Simulation summary

compound	system	theory	remark	result
MoO2Cl2(ads) → MoO2Cl(ads) + Cl(ads) on Mo(110) at a CH3 precoverage of 3.6 nm⁻²	1.12 nm² cell	optB88-vdW//rev-vdW-DF2	the same calculation in rev-vdW-DF2 missed its lab check on clean surfaces' barriers	activation energy from the adsorbed reactant 0.29 eV; saddle-point energy with respect to the gaseous reactant -4.25 eV; transition-state destabilization relative to the clean surface, both energies referenced to the gas (positive = less stable) 0.23 eV
CF4(ads) → CF3(ads) + F(ads) on the Ru(0001) surface	-	optB88-vdW//rev-vdW-DF2	the same calculation in rev-vdW-DF2 missed its lab check	activation energy from the adsorbed reactant 1.54 eV; saddle-point energy with respect to the gaseous reactant 1.33 eV